Simulation summary

According to HISS, chlorine incorporated in place of oxygen in an amorphous Ga-Zn-O network (Ga-to-Zn ratio of 5 to 1) (O site originally coordinated by three Ga atoms at 1.85, 1.85 and 1.89 Å) (remark: a learned potential made the glass; not checked against measurements; one site in one model; a lower form of another sort isn't counted) has a Fermi level, counted upwards from the conduction band minimum, at which the ion takes two electrons and parts into a neutral O vacancy and a distant ion (charge +1) of -1.04 eV. At the ωB97M-V//r2SCAN+rVV10 level, the reaction SiCl2(g) + H* → SiHCl2* (insertion in a surface bond) at a surface Ge atom on H-covered Ge(111) (1.25 nm² cell) (remark: not checked against measurements) shows an energy barrier measured from the adsorbed state of 0.64 eV, an ETS relative to separated reactants of 0.32 eV and a reverse barrier of 2.21 eV. According to rev-vdW-DF2, SiBrCl on the Sc/Si-terminated ScSi(010) surface (c < a < b setting) (remark: some starts fell apart, so it may be short-lived) has a nearest surface Sc distance from adsorbate Cl of 2.69 Å, a shortest bond from adsorbate Si to surface Si of 2.40 Å, a nearest surface Sc distance from adsorbate Si of 3.13 Å, a nearest surface Sc distance from adsorbate Br of 2.89 Å, an adsorbate Cl–Si bond length of 2.56 Å and an adsorbate Si–Br bond length of 2.74 Å. At the RPBE//rev-vdW-DF2 level, the dissociation of CH₂OH* into HCHO* and H* on N-terminated ε-TaN(10-11) shows an ETS − EIS, with the adsorbed reactant as initial state of 0.35 eV. At the HSE06 on r2SCAN geometries level, the recoil ejection of Si(OH)2 from the surface of 2×1 reconstructed Si₀.₅Ge₀.₅(100) surface, each dimer atom bearing one H, with O added at a density of 13.1 per square nanometre (1.22 nm² cell, 0 K, initial velocity along the outward normal given to the whole Si(OH)₂ unit, which is anchored by 2 Si-O bonds and whose Si sits 1.80 Å below the top atom) (remark: not checked against measurements) shows an energy to remove a neutral Si(OH)₂ fragment to infinity without any relaxation of 9.85 eV. At the r²SCAN level, Si on Hf's site next to a vacancy of O in monoclinic HfO2 (P21/c) (on the O site with 3 Hf neighbours at a mean 2.08 Å, net spin 0 μB at charge 0 and 1 μB at charge -1) (remark: one vibration describes it poorly; the host also self-traps holes; from an extrapolated curve; such barriers missed their lab check, and real ones can be far lower) shows a Marcus-theory energy barrier to hole capture, initial charge -1 of 1.20 eV. According to LAK on r2SCAN geometries, an O atom (neighbours Zn at 1.89 Å (which has 4 O), Zn at 1.99 Å (4 O), Zn at 2.01 Å (4 O), In at 2.21 Å (5 O); 3.47 Å from the defect) at an O vacancy holding one H (charge 0; as H on metal; the missing O was bonded to 3 In; nearest metals In at 1.8 Å, In at 2.0 Å, In at 2.2 Å, Zn at 3.1 Å and Zn at 3.3 Å) in low-density non-crystalline InGaZnO₄ (mass density 4.75 g/cm³) (remark: a learned potential made the glass; it may ionize in a larger cell; this form is never the stable one in HSE06) has a Ns↑ − Ns↓ in the atom's PAW sphere of 0.004 electrons and an atomic p spin population (PAW sphere) of 0.034 electrons. At the HSE06 level, a platinum-for-zinc substitution (Pt_Zn) in tetragonal ordered Mg₀.₅Zn₀.₅Se (P-4m2) (alloy with ordered site occupancies) shows a nearest-neighbour Pt–Se distance, charge state -2 of 2.40 Å and a magnitude of the Pt displacement from its lattice site for defect charge -2 of 1.29 Å. At the r²SCAN level, W solute at a Σ17 [001](410) symmetric tilt GB in fcc Cu (substituted for Cu where the boundary is most open, one solute atom per 0.79 nm² of grain boundary) (remark: this method missed its lab check) shows a segregation energy relative to a substitutional site in bulk Cu (negative = favorable segregation) of -0.70 eV. According to r2SCAN+rVV10, a gain peak (mostly the antisymmetric C-H stretch of CH3 bonded to C) in the infrared difference spectrum (after less before, reacting groups only, field normal to the surface, 20 cm-1 line width) of the step EtSH → SEt* + H* (EtSH dissociates at a bond to H) on bare cobalt (0001) substrate (simulation cell of 0.8 nm²) (remark: not checked against measurements; the product may have lower forms) has an IR intensity gain per cell, expressed as a single line of equal peak height of 9.8 km/mol. At the harmonic transition-state theory on RPBE//rev-vdW-DF2 level, the reaction C6H6* → cyclo[CCHCHCHCHCH]* + H* on Pt(111) shows a log10 of the forward rate constant in s⁻¹ at 200 °C of -2.6, a log10 of the forward rate constant in s⁻¹ at 300 °C of 0.3, a log10 of the forward rate constant in s⁻¹ at 400 °C of 2.3, a log10 kb (s⁻¹ per site, unit coverages) at 300 °C of 7.4 and a log10 of the reaction probability per gas-surface collision at 300 °C of -16.0. At the r²SCAN level, a Zn atom (bonded to 3 O; to 4 O without the defect; 2.60 Å from the defect) at interstitial H (charge +1; as a hydroxyl; nearest metals In at 2.5 Å, Zn at 2.6 Å, In at 2.6 Å, Zn at 2.7 Å and Zn at 2.8 Å) in amorphous In-Ga-Zn oxide (In:Ga:Zn = 2:1:3) (remark: not checked against measurements; a learned potential made the glass; without the cell's charged background, about 0.2 eV higher per unit of positive charge; with the core hole its sign may differ) shows a Zn 1s binding energy shift without final-state effects, relative to the Zn average in the defect-free film of 0.73 eV and an initial-state chemical shift of the Zn 1s XPS binding energy from the same atom's defect-free value of 0.26 eV. According to PBE0-D3(BJ) on r2SCAN+rVV10 geometries, the reaction Si-N + HBr → Si-Br + H-N of one molecule with one Si-N bond in a-SiBCN (8 at.% H, Si₂₈B₂₄N₅₄C₈H₁₀ supercell) (lowest-lying among such bonds considered) (remark: barely checked against measurements; the glass is a bond-switching model; this glass's gap and easiest reactions may be those of defects; probably about 0.2 eV too low, to judge by coupled cluster on molecules; the molecule may have easier ways to react; may be too high, as the bonds picked for it gave no value; the attacked bond doesn't fully break) has a barrier height ΔE‡ relative to the infinitely separated molecule and glass of 6.27 eV. At the r2SCAN+rVV10 level, a loss peak (mostly the O-H stretch of OH bonded to three Y) in the infrared difference spectrum (after less before, reacting groups only, field normal to the surface, 20 cm-1 line width) of the step O-H* + SiMe3(NMe2) → O-SiMe3* + HNMe2 on hydroxylated bixbyite-phase Y₂O₃(111) with 3.1 × 10¹⁴ bridging OH per cm² (simulation cell of 1.9 nm²) (remark: such values missed their lab check in r2SCAN+rVV10; the product may have lower forms) shows a harmonic frequency ω of 3807 1/cm. At the r2SCAN molecular dynamics level, the recoil ejection of F from the surface of initially clean Mo(100) with 2.5 F atoms added per nm² (F recoil perpendicular to and away from the surface, outermost site, 2 F–Mo surface bonds, cell area 0.79 nm², 0 K) (remark: this method missed its lab check on differences between elements' cohesive energies; the fragment may still share charge with the slab where its flight was stopped; from the kinematics of one elastic head-on hit from behind, so not a sputtering threshold) shows a minimum He projectile energy E_min for the threshold recoil of 9.97 eV, a minimum Ne projectile energy E_min for the threshold recoil of 5.74 eV, a minimum Ar projectile energy E_min for the threshold recoil of 6.56 eV, a minimum Kr projectile energy E_min for the threshold recoil of 9.51 eV, a minimum Xe projectile energy E_min for the threshold recoil of 13.0 eV and an incident e⁻ energy at the onset of ejection by direct momentum transfer of 47.4 keV. According to r2SCAN+rVV10, ZrO₂ (polar orthorhombic, No. 29) doped with Ge and Sn on 6.25% and 6.25% of the cation sites respectively (fully relaxed, single Zr₂₈Ge₂Sn₂O₆₄ SQS) has a mass density of 6.053 g/cm3 and an effective polar optical phonon frequency of 271 1/cm.